Crystal & Space group & Theory & Absorption of a small sphere in water (400 to 700 nm) [μm²/μm³] & Absorption of a small sphere in water (700 to 1350 nm) [μm²/μm³] \\
\hline
LaRu2IrB2 & Cmmm & DFT-r2SCAN & 12 & 6.0 \\
La3Rh7Sb4 & C2/m & DFT-r2SCAN & 17 & 5.4 \\